Simulation summary

Crystal  Symmetry  Case  Method  Remark  Result
(010)-oriented Sn2AgAu surface  P21/m  thickness t = 6.5 Å  DFT-PBEsol  -  mean nearest-neighbor separation 2.820 Å; separation of the film's two opposite outermost atomic planes 4.716 Å; minimum atomic pair distance r_min 2.738 Å
Ga3Zn4Ca2Si  P-4m2  Al_Zn (site 3 of 3), 1 out of 12  DFT-r2SCAN  -  length of lattice vector a 4.171 Å; cell length c 10.75 Å; avg. dopant–NN distance (5 neighbors) 2.566 Å; volumetric strain based on volume per atom 0.887 %
tetragonal zircon bismuth vanadium tetraoxide  I41/amd  P_Bi, 1 out of 6  DFT-HSE06  doubtful: it includes the strain energy of another functional's geometry  ΔE_sub 0.47 eV
CuRh3Ti2  P-3m1  neutral Ti_Cu, 36-atom simulation cell, with respect to the elemental phases  DFT-r2SCAN  -  E_f -0.50 eV